DFT results

cubic zirconium(IV) carbide, (001) surface plane, 4.7 Å film by optB88-vdW (remark: doubtful) => work function 3.34 eV; vs observed: ZrC (Fm-3m): work function 3.8 eV
C54-titanium disilicide, (001) surface plane, 8.6 Å film by DFT-LDA => work function 3.70 eV; vs observed: TiSi2 (Fddd): work function 3.95 eV